Formula & Symmetry & System & Method & Result \\
\hline
V$_{2}$SiO$_{5}$ & No. 70 & - & r2SCAN+U & shear modulus 73 GPa; Young's modulus 195 GPa \\
(010) AlFe$_{3}$Mn surface & No. 14 & - & r2SCAN & work function 4.58 eV \\
SrRbBO$_{3}$ & No. 198 & - & diffusion Monte Carlo on cohesion (with LDA's fixed nodes, against r2SCAN) & correction by diffusion Monte Carlo to the cohesive energy -0.03 eV per atom \\
C15 Pt$_{2}$Na & - & - & r2SCAN & net magnetic moment 0.00 μB per atom \\
AlZn$_{3}$Pd$_{4}$ & No. 139 & - & derived from VASP (r2SCAN) and from the RPA on formation and cohesion (on r2SCAN's orbitals) & disagreement between the RPA's formation energy and the functional's 0.036 eV per atom \\
AgSc5S8 & F-43m & - & HSE06 with spin-orbit coupling & theoretical band gap 2.40 eV \\
(021) In$_{5}$AuSr$_{2}$ surface & No. 63 & - & r2SCAN & surface energy 0.60 J/m² \\
Ga$_{3}$Fe$_{3}$Si$_{2}$ & No. 2 & double counting: fixed, bands: pbesol, kelvin: 300 & PBEsol+DMFT at 300 K with a fixed double counting & magnetic ions' share of the states at the poorer edge of the gap by DMFT, taken as 0 if there is no gap or a wide band sets it 0.00 % \\
ZrHf$_{2}$N$_{4}$ & No. 63 & - & the RPA on formation and cohesion (on r2SCAN's orbitals) & cohesive energy by the RPA 7.11 eV per atom \\
Mg2AgCd8 & P4/mmm & - & r2SCAN & net magnetic moment 0.00 μB per atom \\
Al$_{4}$CoFe$_{2}$ & No. 139 & - & r2SCAN & volume 13.5 Å³ per atom \\
(021) δ-Ni$_{3}$Sb surface & - & non-spin-polarized & PBEsol & work function 4.76 eV \\